Simulation summary

NiTa in Pmma by r2SCAN, from the Fermi surface → average plasma frequency ω<sub>p</sub> 5.39 eV
Ni<sub>5</sub>Ac in P6/mmm by r2SCAN, from the Fermi surface → average plasma frequency ω<sub>p</sub> 3.92 eV
Al<sub>9</sub>La<sub>2</sub> in Cmcm by r2SCAN, from the Fermi surface → average plasma frequency ω<sub>p</sub> 3.69 eV
Ni<sub>7</sub>Si in Fm-3m by r2SCAN, from the Fermi surface → average plasma frequency ω<sub>p</sub> 4.07 eV